interstitial B near the interface of amorphous Al2O3 on amorphous InGa3Zn2O8, 1.4 Å into the amorphous InGa3Zn2O8 from interface 2, bonded to 4 O at charge +3, bonded to 1 Ga + 2 O at charge +1 by hybrid DFT (HSE06) (remark: one site in one model; includes a wider rearrangement of the stack; the defect moves or rebonds away from this site; not converged with the cell's size; an unsure charge correction; its depth differs with its charge; this method missed its lab check) → effective Hubbard correlation energy U of the defect at charge +2 -4.15 eV
interstitial O near the a-Hf0.5Zr0.5O2/a-SiO2 interface, 5.8 Å deep in the amorphous Hf0.5Zr0.5O2 measured from interface #2, number of bonds: 2 to O for charge +2 e, 1 to Hf and 2 to Zr for charge -2 e by DFT (r2SCAN) (remark: one site in one model; the defect moves or rebonds away from this site; not converged with the cell's size; its depth differs with its charge; the same calculation in HSE06 missed its lab check) → effective Hubbard correlation energy U of the defect at charge -1 -0.87 eV
interstitial O in amorphous In-Zn oxide (In:Zn = 5:1), at a site where it rests at charge 0 as a peroxide ion, with O bonded to In at 2.26 Å, In at 2.33 Å, and O bonded to Zn at 2.06 Å, In at 2.29 Å, In at 2.36 Å by DFT (r2SCAN) (remark: a learned potential made the glass; not checked against measurements, and a related check on crystals missed; a single hole may be bound too weakly; one site in one model; includes a lasting rearrangement of the glass; a lower form of another sort isn't counted) → correlation energy U including structural relaxation -0.48 eV
an N vacancy near the interface of Al2SiO5 on GaN(0001), 4.1 Å into the GaN from interface 1, the Ga face, (0001), of GaN against Al2SiO5, at a site bonded to 4 Ga by hybrid DFT (HSE06) (remark: one site in one model; this method missed its lab check) → effective Hubbard correlation energy U of the defect at charge +2 -0.07 eV, effective Hubbard correlation energy U of the defect at charge +1 2.57 eV, effective Hubbard correlation energy U of the defect at charge 0 0.10 eV
H interstitial near the Al2O3–Si(001) interface, 0.0 Å into the amorphous Al2O3 from interface 2, the lower (001) face of Si against Al2O3, bonded to 1 Si at charge +1, bonded to 1 Si at charge -1 by HISS (remark: one site in one model; its rebonding leaves an atom further out short of a bond; the same calculation in HSE06 missed its lab check) → effective Hubbard correlation energy U of the defect at charge 0 -1.50 eV
W on Si's site near the interface of SiO2 on Si(001) (model 3), 1.4 Å deep in the a-SiO2 layer measured from interface 2, bonded to 4 O by hybrid DFT (HSE06) (remark: one site in one model; includes a wider rearrangement of the stack; this method missed its lab check) → effective Hubbard correlation energy U of the defect at charge 0 1.61 eV
interstitial hydrogen near the interface between amorphous HfO2 and monolayer WS2, 0.4 Å from interface 2 on the monolayer WS2 side, q = +1: bonded to 1 O, q = -1: bonded to 1 Hf by r²SCAN+rVV10 (remark: one site in one model; the same calculation in HSE06 missed its lab check) → effective Hubbard correlation energy U of the defect at charge 0 -2.69 eV
interstitial O near the a-SiO2/a-InGaZnO4 interface, amorphous SiO2 layer, 1.8 Å away from interface 1, bonded to 2 silicon atom(s) when the charge is +2 and 2 when it is -2 by TASK (remark: one site in one model; includes a wider rearrangement of the stack; the defect moves or rebonds away from this site; not converged with the cell's size; the same calculation in HSE06 missed its lab check) → effective Hubbard correlation energy U of the defect at charge 0 1.14 eV
interstitial oxygen near the interface of SiO2 with Si0.5Ge0.5(001) pseudomorphically strained to Si, amorphous SiO2 layer, 2.4 Å away from interface 1, bonded to 2 silicon atom(s) when the charge is 0 and 2 when it is -2 by TASK (remark: one site in one model; includes a wider rearrangement of the stack; the defect moves or rebonds away from this site; not converged with the cell's size; its depth differs with its charge; the same calculation in HSE06 missed its lab check) → effective Hubbard correlation energy U of the defect at charge -1 -1.07 eV
interstitial Si near the interface of HfO2/SiO2 on Si(001), 2.6 Å into the amorphous SiO2 from interface 1, the upper (001) face of Si against SiO2, bonded to 2 O at charge +2, bonded to 1 O + 2 Si at charge -2 by DFT (r2SCAN) (remark: one site in one model; includes a wider rearrangement of the stack; the defect moves or rebonds away from this site; not converged with the cell's size; the same calculation in HSE06 missed its lab check) → effective Hubbard correlation energy U of the defect at charge -1 0.04 eV
a Si vacancy near the interface of pseudomorphic Si on Si0.75Ge0.25(001), 7.6 Å into the Si0.75Ge0.25 from interface 1, at a site bonded to 1 Ge + 3 Si by hybrid DFT (HSE06) (remark: one site in one model; a broken-symmetry spin state; this method missed its lab check) → effective Hubbard correlation energy U of the defect at charge +1 0.14 eV, effective Hubbard correlation energy U of the defect at charge 0 0.54 eV, effective Hubbard correlation energy U of the defect at charge -1 0.24 eV
Sb substituting for Si near the interface of SiO2 on Si3N4, at a depth of 1.3 Å in amorphous SiO2 from interface 2, with 1 N and 3 O nearest neighbors by TASK (remark: one site in one model; the same calculation in HSE06 missed its lab check) → effective Hubbard correlation energy U of the defect at charge 0 0.89 eV